Computed values

CuS2 (Pnnm) / r²SCAN / average second-order on-site IFC of Cu atoms: 57 N/m / average second-order on-site IFC of S atoms: 150 N/m
ordered W0.75Mo0.25Te1.5Se0.5 (P-6m2) / r²SCAN+rVV10 / average second-order on-site IFC of W atoms: 298 N/m / average second-order on-site IFC of Mo atoms: 283 N/m / average second-order on-site IFC of Te atoms: 179 N/m / average second-order on-site IFC of Se atoms: 176 N/m
ordered In0.5Al0.5S (C2/m) / r²SCAN+rVV10 / average second-order on-site IFC of In atoms: 30 N/m / average second-order on-site IFC of Al atoms: 205 N/m / average second-order on-site IFC of S atoms: 133 N/m
NiB2S4O16 (C2/c) / r²SCAN+U / average second-order on-site IFC of Ni atoms: 185 N/m / average second-order on-site IFC of B atoms: 472 N/m / average second-order on-site IFC of S atoms: 1284 N/m / average second-order on-site IFC of O atoms: 424 N/m
AgMnSe2 (R3m) / r²SCAN / average second-order on-site IFC of Ag atoms: 43 N/m / average second-order on-site IFC of Mn atoms: 101 N/m / average second-order on-site IFC of Se atoms: 90 N/m
PbSb2Te4 (R-3m) / r²SCAN+rVV10 / average second-order on-site IFC of Pb atoms: 47 N/m / average second-order on-site IFC of Sb atoms: 64 N/m / average second-order on-site IFC of Te atoms: 64 N/m
rock-salt TaC (Fm-3m) / r²SCAN / average second-order on-site IFC of Ta atoms: 226 N/m / average second-order on-site IFC of C atoms: 261 N/m
RbBiTe2 (R-3m) / r²SCAN+rVV10 / average second-order on-site IFC of Rb atoms: 29 N/m / average second-order on-site IFC of Bi atoms: 68 N/m / average second-order on-site IFC of Te atoms: 62 N/m
BiCoIrO6 (P42nm) / r²SCAN+U / average second-order on-site IFC of Bi atoms: 322 N/m / average second-order on-site IFC of Co atoms: 183 N/m / average second-order on-site IFC of Ir atoms: 660 N/m / average second-order on-site IFC of O atoms: 203 N/m
YAg2ScO4 (P-3m1) / r²SCAN / average second-order on-site IFC of Ag atoms: 128 N/m / average second-order on-site IFC of Y atoms: 275 N/m / average second-order on-site IFC of Sc atoms: 177 N/m / average second-order on-site IFC of O atoms: 180 N/m
K2NiO2 (I4/mmm) / r²SCAN+U / average second-order on-site IFC of K atoms: 43 N/m / average second-order on-site IFC of Ni atoms: 331 N/m / average second-order on-site IFC of O atoms: 183 N/m
barium calcium tungstate (C2/m) / r²SCAN / average second-order on-site IFC of Ba atoms: 86 N/m / average second-order on-site IFC of Ca atoms: 178 N/m / average second-order on-site IFC of W atoms: 586 N/m / average second-order on-site IFC of O atoms: 183 N/m
T′-lanthanum cuprate (I4/mmm) / r²SCAN / average second-order on-site IFC of La atoms: 212 N/m / average second-order on-site IFC of Cu atoms: 162 N/m / average second-order on-site IFC of O atoms: 126 N/m
Mn2WSe4 (P1) / r²SCAN / average second-order on-site IFC of Mn atoms: 134 N/m / average second-order on-site IFC of W atoms: 244 N/m / average second-order on-site IFC of Se atoms: 124 N/m
monoclinic strontium metaniobate / r²SCAN / average second-order on-site IFC of Sr atoms: 112 N/m / average second-order on-site IFC of Nb atoms: 501 N/m / average second-order on-site IFC of O atoms: 213 N/m
C4H4CuN4O6 (Pmna) / r²SCAN+rVV10 / average second-order on-site IFC of Cu atoms: 229 N/m / average second-order on-site IFC of C atoms: 831 N/m / average second-order on-site IFC of O atoms: 376 N/m / average second-order on-site IFC of N atoms: 799 N/m / average second-order on-site IFC of H atoms: 234 N/m
elpasolite Rb2NaCrF6 / r²SCAN+U / average second-order on-site IFC of Rb atoms: 45 N/m / average second-order on-site IFC of Na atoms: 64 N/m / average second-order on-site IFC of Cr atoms: 464 N/m / average second-order on-site IFC of F atoms: 108 N/m
Ba5Bi3F (I4/mcm) / r²SCAN+rVV10 / average second-order on-site IFC of Ba atoms: 52 N/m / average second-order on-site IFC of Bi atoms: 53 N/m / average second-order on-site IFC of F atoms: 52 N/m
Bi2SnTe4 (R-3m) / r²SCAN+rVV10 / average second-order on-site IFC of Bi atoms: 69 N/m / average second-order on-site IFC of Sn atoms: 46 N/m / average second-order on-site IFC of Te atoms: 65 N/m
Bi4SnSe7 (P-3m1) / r²SCAN+rVV10 / average second-order on-site IFC of Bi atoms: 85 N/m / average second-order on-site IFC of Sn atoms: 51 N/m / average second-order on-site IFC of Se atoms: 71 N/m
Gd3Au3Bi4 (I-43d) / r²SCAN+rVV10 / average second-order on-site IFC of Gd atoms: 75 N/m / average second-order on-site IFC of Au atoms: 103 N/m / average second-order on-site IFC of Bi atoms: 111 N/m
Ag4TeSe5 (I4/m) / r²SCAN / average second-order on-site IFC of Ag atoms: 55 N/m / average second-order on-site IFC of Te atoms: 110 N/m / average second-order on-site IFC of Se atoms: 59 N/m
NaZr2(PO4)3 (R-3c) / r²SCAN / average second-order on-site IFC of Na atoms: 29 N/m / average second-order on-site IFC of Zr atoms: 404 N/m / average second-order on-site IFC of P atoms: 1019 N/m / average second-order on-site IFC of O atoms: 349 N/m
barylite-1O (BaBe2Si2O7) / r²SCAN / average second-order on-site IFC of Ba atoms: 78 N/m / average second-order on-site IFC of Be atoms: 261 N/m / average second-order on-site IFC of Si atoms: 768 N/m / average second-order on-site IFC of O atoms: 339 N/m
CaHI (P4/nmm) / r²SCAN+rVV10 / average second-order on-site IFC of Ca atoms: 80 N/m / average second-order on-site IFC of H atoms: 48 N/m / average second-order on-site IFC of I atoms: 52 N/m
NaCaSiO3(OH) (P21) / r²SCAN / average second-order on-site IFC of Na atoms: 56 N/m / average second-order on-site IFC of Ca atoms: 144 N/m / average second-order on-site IFC of H atoms: 176 N/m / average second-order on-site IFC of Si atoms: 739 N/m / average second-order on-site IFC of O atoms: 298 N/m
BaV2SiO8 (P-3) / r²SCAN / average second-order on-site IFC of Ba atoms: 74 N/m / average second-order on-site IFC of V atoms: 833 N/m / average second-order on-site IFC of Si atoms: 419 N/m / average second-order on-site IFC of O atoms: 283 N/m
Mg14ZnNiO16 (Pmmm) / r²SCAN+U / average second-order on-site IFC of Mg atoms: 190 N/m / average second-order on-site IFC of Zn atoms: 158 N/m / average second-order on-site IFC of Ni atoms: 211 N/m / average second-order on-site IFC of O atoms: 196 N/m
EuCuSF (P4/nmm) / r²SCAN / average second-order on-site IFC of Eu atoms: 110 N/m / average second-order on-site IFC of Cu atoms: 37 N/m / average second-order on-site IFC of S atoms: 97 N/m / average second-order on-site IFC of F atoms: 84 N/m
Th2Pd2In (P4/mbm) / r²SCAN / average second-order on-site IFC of Th atoms: 102 N/m / average second-order on-site IFC of Pd atoms: 68 N/m / average second-order on-site IFC of In atoms: 63 N/m
half-Heusler YNiBi (F-43m) / r²SCAN / average second-order on-site IFC of Y atoms: 128 N/m / average second-order on-site IFC of Ni atoms: 81 N/m / average second-order on-site IFC of Bi atoms: 134 N/m
BaVO3Cl (Pnma) / r²SCAN / average second-order on-site IFC of Ba atoms: 78 N/m / average second-order on-site IFC of V atoms: 638 N/m / average second-order on-site IFC of O atoms: 241 N/m / average second-order on-site IFC of Cl atoms: 58 N/m